DFT results

At the r²SCAN+SOC level, Ag_{Au}^{×} in Au3Ag2Bi3 (P63/mcm, #193) (supercell of 32 atoms) (remark: doubtful: the cells may differ in a second way, such as a distortion that only some of them made, so their differences needn't come from the stated change) shows a density of electronic states g(E) within roughly 0.4 eV on either side of the Fermi level of 0.350 states/eV per atom. At the hybrid DFT (HSE06) level, Sc2NbSi2 (P4/mbm, #127) shows a density of electronic states g(E) within roughly 0.4 eV on either side of the Fermi level of 0.559 states/eV per atom. According to DFT (PBEsol), the CaPt2AlSi (100) surface (P4/nmm, #129) (film thickness 16.5 Å) has a density of electronic states g(E) within roughly 0.2 eV on either side of the Fermi level of 0.502 states/eV per atom. At the DFT (r2SCAN) level, Ti substituting for Zr in Sc3ZrGe2C2 (P3m1) (1 in 4) shows an a-axis lattice constant of 3.315 Å, a c of 13.76 Å, a mean dopant–neighbour distance over the 3 closest atoms of 2.145 Å and a per-atom volume change ΔV/V_0 of -1.397 %. At the HISS level, Cr3Fe3GeAs2 (P-62m) shows a calculated energy gap of 0.00 eV. According to vdW-DF-cx, Ge_{Pd}^{×} in Ca3PdGa3Ge2 (P31m, #157) (supercell of 54 atoms) has a density of electronic states g(E) within roughly 0.4 eV on either side of the Fermi level of 0.268 states/eV per atom. At the DFT (PBEsol) level, Ca2AgInSe4 (I-42m, #121) shows a calculated energy gap of 1.24 eV. According to hybrid DFT (HSE06), the AuRhO2 (10-10) surface (P63/mmc, #194) (film thickness 5.3 Å) has a mean distance to the closest neighbouring atom of 1.991 Å, a film thickness t from the outermost nuclear positions of 4.323 Å and a minimum interatomic distance of 1.971 Å. According to DFT (PBEsol), a neutral O vacancy (site 3 of 8) in Na2Te3Mo3O16 (C2) (24-atom cell) (remark: doubtful: the result may have an error that comes from the set-up or the analysis) has a largest on-site spin moment of 0.453 μ_B. According to DFT (PBEsol), the Mg3Y3AuCu2 (10-10) surface (P-62m, #189) (film thickness 12.8 Å) has an E_surf of 1.27 J m⁻². According to DFT (PBEsol), Cu_{Au} in HfAuIn (Cmcm, #63) (1 out of 10) has a density of electronic states g(E) within roughly 0.4 eV on either side of the Fermi level of 0.381 states/eV per atom. According to DFT (LDA), Mg2ZnCdS4 (Cm, #8) has a calculated energy gap of 2.07 eV. At the HSEsol level, the Mn2Hg5 (100) surface (P4/mbm, #127) (film thickness 4.9 Å) shows a calculated energy gap of 0.00 eV. According to DFT (r2SCAN), Pb_{Ni} in Ni (1 out of 27) has a density of electronic states g(E) within roughly 0.4 eV on either side of the Fermi level of 1.219 states/eV per atom, an electron spin polarization in an energy window around E_F of -71.59 % and a largest on-site spin moment of 0.743 μ_B. According to DFT (PBEsol), Te_{S} (site 2 of 3) in La3CuSiS7 (P63, #173) (1 out of 14) has a substitutional energy of 1.67 eV. According to PET-OMat-S (machine-learned potential), Ag2CdSiSSe3 (Cm, #8) has a G_Hill of 16.41 GPa, a Young's modulus E in the Hill approximation of 44.28 GPa, a Poisson's ratio from the Hill-averaged bulk and shear moduli of 0.350, a polycrystalline longitudinal sound velocity of 3.735 km s⁻¹, a polycrystalline transverse sound velocity of 1.795 km s⁻¹ and a θ_D from the mean sound velocity of 204.2 K.